Computed values

Q: What does optB88-vdW//rev-vdW-DF2 give for breakdown of Co(CH2CHCH2)(CO) already adsorbed on cobalt (0001) into Co(CH2CHCH2)* and CO* (remark: this method puts whole depositions too far uphill)?
A: The reaction energy relative to isolated adsorbed species, without coadsorbate interactions is 0.09 eV.

Q: What does r²SCAN+rVV10 give for wurtzite ZnO with Be on 8.33% of the cation sites ((0001) film at +2% biaxial strain, one quasi-random Zn44Be4O48 cell, single domain) (remark: this method missed its lab check)?
A: The effective piezoelectric coefficient d33,f of a clamped film along the film normal is 8.23 pm/V.

Task: estimate the B3LYP-D4/C-PCM result for the first transition state in the aqueous cleavage of the Zn-O bond of Zn(OH)(H2O)2-OSn(OH)3 (a cluster model of an oxide of In, Ga, Zn or Sn, such as IGZO or ITO) by oxalic acid (3 further explicit waters, etchant at 1 mol/L, a path on which the metal first binds the new group; at this point: Zn-O forms).
Answer: Zn(central)–O(leaving) bond length 1.970 Å, magnitude of the imaginary frequency ν‡ 84 cm⁻¹, internuclear distance of the nascent Zn–O bond 2.892 Å and angle between the forming bond and the leaving-group bond 93 deg

Q: What does DFT (PBEsol) give for the band of the antisymmetric deformation of SiH3 bonded to C (the higher in wavenumber of 2 such; one mode per cell) at the reacting site after the step SiH4(g) → SiH3* + H* (at two bonded surface atoms (bare Si and bare C)) on otherwise H-passivated (11-20) surface of 4H-SiC (cell covering 1.1 square nanometres) (remark: the product may have lower forms)?
A: The vibrational frequency in the harmonic approximation is 928 cm⁻¹.

Task: estimate the detailed balance with unit sticking on rev-vdW-DF2 result for the CH3CCH adsorbate on the mixed molybdenum/nitrogen termination of beta-Mo2N(001) (remark: this method missed its lab check on binding energies).
Answer: base-10 logarithm of the desorption rate constant in s⁻¹ at 200 °C -11.8, base-10 logarithm of the desorption rate constant in s⁻¹ at 300 °C -6.6 and base-10 logarithm of the desorption rate constant in s⁻¹ at 400 °C -3.0

Task: estimate the r²SCAN on HSE06 geometries result for interstitial C next to interstitial C in C (space group Fd-3m) (charge +1, spin 1/2, about C2h symmetry, nucleus: C with 4 C at 1.51 to 1.55 Å, 2.13 Å from the atom with the most spin, mean of 4 alike).
Answer: Voronoi atomic spin population ρ 0.029 electrons

Task: estimate the r2SCAN meta-GGA result for the complex formed by two interstitial carbon atoms in CuAl2 (space group #140) (θ-phase supercell with 96 lattice sites).
Answer: distance between the two carbon atoms in the most energetically favorable arrangement found 3.21 Å

Q: What does ωB97X-D3(BJ) give for the reactant complex of the gas-phase oxidative addition RhCp + HI → RhHCpI (triplet multiplicity)?
A: The d(I–H) for the bond broken by the reaction is 1.62 Å, the MBO(I–H) for the bond broken during the reaction is 0.94, the distance between the Rh and I atoms that become bonded in the reaction is 2.59 Å, the MBO of the Rh–I bond that forms in the reaction is 0.56, the distance between the Rh and H atoms that become bonded in the reaction is 3.47 Å and the MBO of the Rh–H bond that forms in the reaction is 0.02.

Task: estimate the r²SCAN-D4//ωB97X-D3(BJ) result for the gas-phase dissociative electron attachment e⁻ + GeMeI → GeMe + I⁻ (remark: not checked against measurements).
Answer: thermodynamic threshold (T = 0 K) -0.06 eV

Task: estimate the r²SCAN+rVV10 result for imidazole adsorbed on bare monoclinic WO3(001) (coverage 0.92 per nm², intact).
Answer: Bader charge on the adsorbate (net, positive for electron loss) 0.15 e and vacuum level shift ΔE_vac due to adsorption -1.61 eV

Q: What does rev-vdW-DF2//r²SCAN+rVV10 give for the reaction GeH3* → GeH* + H2(g) (elimination from an adsorbed fragment; the group's H leaves with one of its own H atoms) at two bonded surface atoms (Ge-GeH3 and Ge-H) on otherwise hydrogen-covered silicon (110) surface (cell cross-section 1.25 nm² parallel to the surface) (remark: not checked against measurements; the surface rearranged as it relaxed)?
A: The reaction energy including product desorption is 1.22 eV, the energy change of reaction up to the adsorbed products is 1.18 eV and the desorption energy of the gas-phase product is 0.04 eV.

Task: estimate the transition-state theory on rev-vdW-DF2//r²SCAN+rVV10 result for the reaction Hf(NMe2)4 → Hf(NMe2)3* + NMe2* (Hf(NMe2)4 = tetrakis(dimethylamido)hafnium) at a full inhibitor layer of ethanol (bound by EtOH → C2H5O* + ½ H2; 5.7 per nm²), less one molecule per cell, on bare Ru(0001) (1.57 nm² cell, gas at 10 Pa) (remark: not checked against measurements; an unconfirmed saddle; the inhibitors move aside, over an unknown barrier; with estimated vibrations).
Answer: log10 of the rate constant from the adsorbed state in s⁻¹ at 250 °C -1.9